ωB97M-V//ωB97X-D3(BJ) predicts that the gas-phase dissociation ZnF(acac) → ZnF + acac (acac: acetylacetonato) (remark: not checked against measurements) has a bond dissociation energy at 0 K of 4.07 eV.
CCSD(T)//ωB97X-D3(BJ) gives the gas-phase dissociation NSi2H6 → SiH3N + SiH3 (parent molecule: disilylaminyl radical) (remark: not checked against measurements) a bond dissociation energy at 0 K of 4.01 eV.
B2GP-PLYP-D3(BJ)//ωB97X-D3(BJ) gives the gas-phase dissociation AlMe2(SiCl3) → AlMe(SiCl3) + CH3 (remark: not checked against measurements) a bond dissociation energy at 0 K of 3.39 eV.
r²SCAN-D4//ωB97X-D3(BJ) gives the gas-phase dissociation InBr3(OMe2) → InBr3 + Me2O (remark: not checked against measurements) a bond dissociation energy at 0 K of 0.93 eV.
CCSD(T)//ωB97X-D3(BJ) gives the removal of one chlorine atom from an isolated SiCl2(OH2) molecule to leave SiCl(OH2) (remark: not checked against measurements) a bond dissociation energy at 0 K of 4.43 eV.
ωB97M-V//ωB97X-D3(BJ) predicts that the gas-phase dissociation SnMe2(SiH3) → SnMe(SiH3) + CH3 (remark: not checked against measurements) has a bond dissociation energy at 0 K of 1.81 eV.
PBE0-D3(BJ)//ωB97X-D3(BJ) predicts that the gas-phase dissociation GeMe3(vinyl) → GeMe3 + C2H3 (remark: not checked against measurements) has a bond dissociation energy at 0 K of 3.66 eV.
ωB97M-V//ωB97X-D3(BJ) predicts that the removal of one iodine atom from an isolated SnClI2 molecule to leave SnClI (remark: not checked against measurements) has a bond dissociation energy at 0 K of 0.84 eV.
PBE0-D3(BJ)//ωB97X-D3(BJ) predicts that the gas-phase dissociation Mo(NtBu)2(NMe2) → Mo(NtBu)(NMe2) + NtBu (remark: not checked against measurements) has a bond dissociation energy at 0 K of 4.63 eV.
r²SCAN-D4//ωB97X-D3(BJ) gives the gas-phase dissociation SiF3(dmp) → SiF2(dmp) + F (dmp: 3-dimethylaminopropyl) (remark: not checked against measurements) a bond dissociation energy at 0 K of 6.68 eV.
ωB97M-V//ωB97X-D3(BJ) predicts that the removal of one bromine atom from an isolated TiCl2Br2 molecule to leave TiCl2Br (remark: not checked against measurements; unsure, as CCSD(T) disagrees) has a bond dissociation energy at 0 K of 2.84 eV.
ωB97M-V//ωB97X-D3(BJ) gives the gas-phase dissociation Zn(acac)2 → Zn(acac) + acac (acac: acetylacetonato) (remark: not checked against measurements) a bond dissociation energy at 0 K of 4.28 eV.